rev-vdW-DF2//r2SCAN+rVV10 gives the reaction Hf(NMe2)4 → C8H23HfN4* + H* (by C-H scission; Hf(NMe2)4 = tetrakis(dimethylamido)hafnium) at a full inhibitor layer of butanethiol (bound by BuSH → C4H9S* + ½ H2; 5.9 per nm²), less one molecule per cell, on bare Cu(100) (1.01 nm² cell) (remark: not checked against measurements; a higher saddle may lie on the way; the reference layer relaxed to a lower form) a transition-state energy referenced to the reactants at infinite separation of 2.30 eV and an activation energy from the adsorbed state of 2.92 eV.
r2SCAN+rVV10 gives the reaction Ru(tmm)(CO)3 → Ru(tmm)(CO)2* + CO (Ru(tmm)(CO)3 = tricarbonyl(trimethylenemethane)ruthenium) at a full inhibitor layer of aniline (bound by aniline + OH* → C6H6N* + H2O; 3.3 per nm²), less one molecule per cell, on hydroxylated h-La2O3(0001) with 10.0 OH nm⁻² (simulation cell cross-section 1.20 nm²) (remark: the slab has a lower form; the surface has many forms, and lower ones may exist) an interatomic distance between the reacting ruthenium and oxygen atoms at the transition state of 3.01 angstrom and an interatomic distance between the reacting ruthenium and carbon atoms at the transition state of 3.99 angstrom.
optB88-vdW//r2SCAN+rVV10 gives the reaction MoO2(acac)2 → MoO(acac)2* + O* (MoO2(acac)2 = bis(acetylacetonato)dioxomolybdenum) at a full inhibitor layer of aniline (bound by aniline → C6H6N* + ½ H2; 2.7 per nm²) on clean W(110) surface (simulation cell cross-section 1.48 nm²) (remark: not checked against measurements; a higher saddle may lie on the way; from a constrained structure, not a true saddle) a transition-state energy referenced to the reactants at infinite separation of -2.13 eV, an activation energy from the adsorbed state of 0.53 eV and a shift of the transition-state energy by the inhibitor, inhibited less uninhibited surface, each at its best site of 3.32 eV.
ωB97M-V//r2SCAN+rVV10 predicts that tetrakis(dimethylamido)hafnium adsorbed on a full inhibitor layer of isopropanol (bound by iPrOH + OH* → C3H7O* + H2O; 5.0 per nm²) on amorphous HfO2 with 6.7 OH per nm² (1.19 nm² cell) (remark: not checked against measurements; one patch of a glass that a learned potential made) has a ΔE_ads for the molecularly adsorbed state (negative = stable) of -0.85 eV.
transition-state theory on r2SCAN+rVV10 predicts that the reaction Mo(MeCp)(CO)2(NO) → Mo(MeCp)(CO)(NO)* + CO (Mo(MeCp)(CO)2(NO) = dicarbonyl(methylcyclopentadienyl)(nitrosyl)molybdenum) at a full inhibitor layer of acetic acid (bound by AcOH + OH* → C2H3O2* + H2O; 3.4 per nm²) on amorphous SiO2 with 4.1 OH per nm² (1.45 nm² cell, gas at 10 Pa) (remark: not checked against measurements; an unconfirmed saddle; one patch of a glass that a learned potential made; the slab has a lower form; with estimated vibrations) has a log10(ν / s⁻¹) of the reaction out of the adsorbed state at 250 °C of 12.0 and a base-10 logarithm of the unimolecular rate constant from the adsorbed state in s⁻¹ at 250 °C of -7.1.
r2SCAN+rVV10 gives the reaction [C6H5N]H* + Hf(NMe2)4 → [C6H5N]Hf(NMe2)3* + HNMe2 (Hf(NMe2)4 = tetrakis(dimethylamido)hafnium) at a full inhibitor layer of aniline (bound by aniline → C6H6N* + H*; 3.6 per nm²), less one molecule per cell, on bare CoSi2(111), ending in a Si-Co-Si trilayer (1.10 nm² cell) (remark: an unconfirmed saddle) a net Bader charge of the reacting H atom at the TS of 0.49 e and a net Bader charge of the reacting Hf atom at the TS of 2.39 e.
r2SCAN+rVV10 predicts that an inhibitor layer of 1,3-diisopropylimidazol-2-ylidene (bound by IiPr → C9H15N2* + ½ H2) on TiN (100), bare (grafting density 0.6 molecules/nm², 1.78 nm² simulation cell) (remark: its electronic state is in doubt) has a mean d(C-Ti) of the bonds to the surface of 2.28 angstrom, a mean Q_Bader of a molecule's largest adsorbed fragment of -0.61 e and a change in surface dipole moment per simulation cell from the uninhibited surface (positive when its positive end faces outward) of 0.31 e Å.
rev-vdW-DF2//r2SCAN+rVV10 gives the reaction Ru(tmm)(CO)3 → C7H5O3Ru* + H* (by C-H scission; Ru(tmm)(CO)3 = tricarbonyl(trimethylenemethane)ruthenium) on clean Ta(110) surface (simulation cell cross-section 1.23 nm²) (remark: r2SCAN+rVV10 missed its lab check on barriers) a transition-state energy referenced to the reactants at infinite separation of -6.43 eV.